Calculated properties

When Pd5 Pt1 (P-6m2) is calculated with r²SCAN+rVV10, the DOS near EF (about ±0.4 eV) is 1.769 states/eV per atom.
We ran r²SCAN+rVV10 on Co1 Zn1 Zr1 (P31m) and found that its DOS near EF (about ±0.4 eV) is 0.824 states/eV per atom.
When a neutral C monovacancy in C1 Ge6 Si1 (P1) (calculated in a cell of 32 atoms) is calculated with DFT (PBEsol), the DOS near EF (about ±0.4 eV) is 0.194 states/eV per atom.
We ran HISS on a neutral Cr-on-V antisite (next to 4 Cr, 1 Mn and 9 V) in V4CrMn (P4/mmm) (24-atom cell) and found that its DOS near EF (about ±0.4 eV) is 0.560 states/eV per atom.